Computed values

HSE06@PBE predicts that a sheet of SnSe2 (two layers, parallel, Se over a deeper Se) has an E_vac − E_VBM of 6.4 eV.
WC predicts that ordered NiGe0.5Si0.5 in Pmc21 has an atomic volume of 13 A^3/atom.
PBE+D3(BJ) gives a sheet of InGaSSe (two layers, turned 180°, Se over Ga) an EA of 4.7 eV.
PBE+D3(BJ) predicts that an atomically thin sheet of ordered InSe0.5S0.5 (bilayer, one layer rotated by 180°, S directly above In) (remark: doubtful) has an E_vac − E_VBM of 5.7 eV.
HSE03 gives an atomically thin sheet of CuI (bilayer, 180° twist, I above a hollow site) a calculated VBM–CBM gap of 2.9 eV.
PET-MAD-S 1.6 (machine-learned potential) predicts that Mg3Zn3SSe5 in Cm (1 + 1 superlattice) has a Debye temperature derived from elastic moduli of 271.6 K.
PET-OMAD-S (machine-learned potential) predicts that In3PSb2 in P3m1 has an arithmetic mean of the Voigt and Reuss shear moduli of 20.67 GPa, a Hill Young's modulus EH of 54.00 GPa, a second-order elastic constant C11 of 77.51 GPa, a second-order elastic constant C12 of 31.75 GPa, a second-order elastic constant C13 of 28.13 GPa and a second-order elastic constant C33 of 87.07 GPa.
rSCAN predicts that a sheet of GaS (two layers, turned 180°, S over S) has an E_vac − E_VBM of 6.4 eV.
rev-vdW-DF2 predicts that TiMoSSe2Te in Pm (superlattice with 1/1 periodicity) has a formation enthalpy of -0.8 eV atom⁻¹.
LAK gives CsSnBrICl in P4/mmm (superlattice with 1/1 periodicity) (remark: doubtful: it includes the strain energy of another functional's geometry) a formation enthalpy of -1.4 eV atom⁻¹.
DFT-LDA gives an atomically thin sheet of GaSe an EA of 3.9 eV.
DFT-LDA predicts that a sheet of SnSSe (two layers, parallel, S over S) (remark: doubtful) has an EA of 5.3 eV.
rev-vdW-DF2 gives an atomically thin sheet of InSe (bilayer, 180° twist, Se above a hollow site) an EA of 5.0 eV.
DFT (PBEsol) gives ordered SnS0.5Se0.5 in P4/mmm a formation enthalpy of -0.5 eV atom⁻¹.
PBE+D3(BJ) predicts that an atomically thin sheet of MoS2 (untwisted bilayer, S facing a hollow of the other layer) has an interlayer binding energy of the bilayer of 0.503 J m⁻².
DFT-LDA gives an atomically thin sheet of CdSiSeTe2 (bilayer, one layer rotated by 180°, Te directly above Se) a calculated VBM–CBM gap of 0.0 eV.